compound; symmetry; system; functional; result
CsCl-type ZrZn; -; (110) slab; r2SCAN; surface energy per unit area 1.86 J/m²
sodium indium sulfide (Na5InS4); Pmmn, #59; -; r2SCAN; "calculated density 2.32 g/cm³; cohesion energy 3.18 eV per atom"
magnesium manganese chromium oxide (MgMn3CrO8); Cm, #8; -; r²SCAN+U; "relative volume change on filling with lithium 1.9 %; average Li insertion potential vs. Li metal 3.77 V; mean binding energy of lithium in the interstices 3.77 eV per atom; E_hull of the Li-filled phase (that phase excluded from the hull) 17 meV per atom; average lithium insertion voltage 3.77 V"
calcium nickel germanide (Ca4Ni3Ge12); P4mm, #99; -; r2SCAN; formation energy per atom -0.37 eV per atom